Computed values

Formula & Case & Method & Remark & Result \\
\hline
one Na atom on free-standing monolayer 1H-WS2 with O in place of one S of the upper face & where it lands from above & r2SCAN+rVV10 & this method missed its lab check & out-of-plane position relative to the sheet centre plane 3.14 Å \\
In single atom on free-standing 1L 1T-PtSe$_2$ with one V_Pt & adsorption site on approach from below & r2SCAN+rVV10 & this method missed its lab check & out-of-plane position relative to the sheet centre plane -2.24 Å \\
isolated Cr atom on defective free-standing ML 1T-HfS$_2$ (one V_S, upper S sublayer) & adsorption site on approach from below & r2SCAN+rVV10 & this method missed its lab check & out-of-plane position relative to the sheet centre plane -2.00 Å \\
one Ta atom on free-standing monolayer h-BN with a 21.8° tilt boundary of pentagons and heptagons, with N-N bonds & at the transition state for passing through & r2SCAN+rVV10 & - & out-of-plane position relative to the sheet centre plane 1.71 Å; Bader charge of Ta 0.68 e; Hirshfeld spin population of Ta, N↑ − N↓ 2.37 μB; total magnetic moment 3 μB; d$_{min}$(Ta–N) 2.17 Å; d$_{min}$(Ta–B) 2.26 Å \\
one lithium atom on an unsupported GaSe monolayer with one selenium vacancy on the upper side & adsorption site on approach from below & r2SCAN+rVV10 & this method missed its lab check & out-of-plane position relative to the sheet centre plane -3.75 Å \\
isolated Mn atom on defective free-standing ML 1H-WS$_2$ (one V_S, upper S sublayer) & adsorbed from above & r2SCAN+rVV10 & this method missed its lab check & out-of-plane position relative to the sheet centre plane 1.91 Å \\
one tantalum atom on free-standing monolayer 1H-WS$_2$ with a vacancy of one tungsten and three of its sulfur neighbours (cut from the upper face) & transition state for permeation through the layer & r2SCAN+rVV10 & - & out-of-plane position relative to the sheet centre plane 0.27 Å; Bader charge of Ta 1.41 e; Hirshfeld spin population of Ta, N↑ − N↓ 0.10 μB; total magnetic moment 1 μB; d$_{min}$(Ta–S) 2.42 Å; d$_{min}$(Ta–W) 2.70 Å \\
isolated Pt atom on defective free-standing ML 1H-MoTe$_2$ (one V_Te, upper Te sublayer) & adsorption site on approach from below & r2SCAN+rVV10 & this method missed its lab check & out-of-plane position relative to the sheet centre plane -2.86 Å \\